## freestanding anatase (I41/amd) TiO$_2$ (112) slab with 6 cation layers, with 1 HF taken up on each face per 29 Å² cell
r2SCAN+rVV10 results
remark: not checked against measurements
diagonal component of the surface stress tensor along the 5.34 Å cell edge (tension positive): -0.37 N/m
surface stress f$_⊥$ (perpendicular to the 5.34 Å cell edge, positive for tension): 0.30 N/m
shear surface stress abs(f$_{12}$) (axis 1 along the 5.34 Å lattice vector): 0.00 N/m